Simulation summary

low-density a-InGaZnO₄ (ρ = 5.53 g/cm³), O atom (bonded to 3 In at 2.06 to 2.10 Å), melt-quench model no. 4, without defects
functional: HSE06 on r2SCAN geometries
remark: such values missed their lab check; a learned potential made the glass
¹⁷O quadrupolar coupling constant C_Q: 3.90 MHz